Computed values

## monoclinic CoNi$_2$Sn$_4$(110) slab (C2/m, #12), 11.3 Å film
DFT-PBEsol results
workfunction: 4.48 eV

## Y8GeAs3Te4 (R-3m), Se substituting for Te (site 1 of 2), 1 in 8
DFT (LDA) results
electronic density of states near the Fermi level (within about 0.4 eV): 0.334 states/eV per atom

## orthorhombic SeS (P2$_1$2$_1$2$_1$, #19), N at the S position (NS) (site 2 of 2), 1 in 16
vdW-DF-C09 results
net magnetic moment of the simulation cell (spin only): 1 μB
largest atomic spin magnetic moment: 0.340 μB

## monoclinic La$_6$AuGa (C2/m, #12)
DFT-r2SCAN results
a-axis length: 7.838 angstrom
cell parameter along the b axis: 7.842 angstrom
c-axis lattice parameter: 8.960 angstrom